First-principles data

Within PET-OMat-S (machine-learned potential), La2Cu2Sn (Immm, no. 71) is found to have an incompressibility of 58 GPa.